formula; case; method; remark; ⁶⁷Zn C_Q [MHz]
amorphous InGaZnO4 cooled from the melt at 270 K/ps; "Zn atom (bonded to 4 O; 2.72 Å from the defect) at interstitial H (charge -1; as a hydroxyl; nearest metals Zn at 2.6 Å, Zn at 2.7 Å, Zn at 2.8 Å, In at 2.9 Å and In at 3.3 Å)"; HSE06 on r2SCAN geometries; "such values missed their lab check; a learned potential made the glass; metals trap two of the electrons, and in HSE06 such forms are almost never as stable as charge +1; includes a lasting rearrangement of the glass"; -20.8